Computed values

Sc4HfIn5 (P4/mmm) was studied in r²SCAN, where its number of 5p electrons per indium atom in filled states equals 2.4 and its occupied In 5p band center relative to the Fermi level equals -2.68 eV.